Simulation summary

## bare TiN(100) slab, inhibitor layer of ethanethiol (bound by EtSH → C2H5S* + ½ H2), A = 1.78 nm² per cell
r²SCAN+rVV10 results
remark: this method missed its lab check on layers' densities and losses
differential reaction energy per molecule between coverages of 3.9 and 4.5 nm⁻²: -1.24 eV
differential reaction energy per molecule between coverages of 4.5 and 5 nm⁻²: -1.13 eV

## clean copper (111) surface, inhibitor layer of trimethylamine (bound by NMe3 → C3H8N* + ½ H2), A = 1.48 nm² per cell
rev-vdW-DF2//r²SCAN+rVV10 results
remark: r2SCAN+rVV10 missed its lab check on layers' densities and losses; this layer may not form
differential reaction energy per molecule between coverages of 0 and 0.7 nm⁻²: 0.21 eV
differential reaction energy per molecule between coverages of 0.7 and 1.3 nm⁻²: 0.31 eV
differential reaction energy per molecule between coverages of 1.3 and 2 nm⁻²: 0.29 eV

## a-Al2O3 slab with 7.2 surface OH per nm², inhibitor layer of butanoic acid (bound by nPrCOOH + OH* → C4H7O2* + H2O), A = 1.11 nm² per cell
r²SCAN+rVV10 results
remark: this method missed its lab check on layers' densities and losses; one patch of a glass that a learned potential made; the slab has a lower form
differential reaction energy per molecule between coverages of 0 and 0.9 nm⁻²: -0.86 eV
differential reaction energy per molecule between coverages of 0.9 and 1.8 nm⁻²: -0.83 eV
differential reaction energy per molecule between coverages of 1.8 and 2.7 nm⁻²: -0.62 eV
differential reaction energy per molecule between coverages of 2.7 and 3.6 nm⁻²: -0.37 eV
differential reaction energy per molecule between coverages of 3.6 and 4.5 nm⁻²: -0.14 eV
differential reaction energy per molecule between coverages of 4.5 and 5.4 nm⁻²: 0.59 eV

## clean monoclinic HfO2(-111), ordered monolayer of the carboxylic acid C13H23F3O2 (R-COOH → RCOO* + H*, R = 12,12,12-trifluorododecyl, H* on a surface anion)
rev-vdW-DF2 results
remark: not checked against measurements; a small difference, which magnifies errors
ΔE_rxn per additional molecule for a coverage change from 2.29 to 4.58 nm⁻² (exothermic if negative): -2.1 eV

## bare Ru(0001), inhibitor layer of HCOOH (bound by HCOOH → CHO2* + ½ H2), 1.57 nm² cell
RPBE//r²SCAN+rVV10 results
remark: r2SCAN+rVV10 missed its lab check on layers' densities and losses
differential reaction energy per molecule between coverages of 5.1 and 6.3 nm⁻²: -0.35 eV
differential reaction energy per molecule between coverages of 6.3 and 7 nm⁻²: 0.08 eV
differential reaction energy per molecule between coverages of 7 and 7.6 nm⁻²: 0.49 eV
differential reaction energy per molecule between coverages of 7.6 and 8.3 nm⁻²: 1.29 eV

## a-SiO2 slab with 4.1 surface OH per nm², inhibitor layer of (dimethylamino)dimethyl(octyl)silane (bound by SiMe2(nOct)(NMe2) + H* → SiC10H23* + C2H7N), A = 1.45 nm² per cell
ωB97M-V//r²SCAN+rVV10 results
remark: r2SCAN+rVV10 missed its lab check on layers' densities and losses; one patch of a glass that a learned potential made; the slab has a lower form
differential reaction energy per molecule between coverages of 0 and 0.7 nm⁻²: -1.55 eV
differential reaction energy per molecule between coverages of 0.7 and 1.4 nm⁻²: -1.47 eV
differential reaction energy per molecule between coverages of 1.4 and 2.1 nm⁻²: -1.15 eV
differential reaction energy per molecule between coverages of 2.1 and 2.8 nm⁻²: -1.14 eV
differential reaction energy per molecule between coverages of 2.8 and 3.4 nm⁻²: -0.90 eV

## anatase-type TiO2 with a clean exposed (101) plane, ordered monolayer of the phosphonic acid C12H27O3P (R-PO(OH)2 → RPO3H* + H*, R = dodecyl, H* on a surface anion)
r²SCAN+rVV10 on rev-vdW-DF2 geometries results
remark: not checked against measurements; a small difference, which magnifies errors
ΔE_rxn per additional molecule for a coverage change from 2.58 to 3.45 nm⁻² (exothermic if negative): -2.8 eV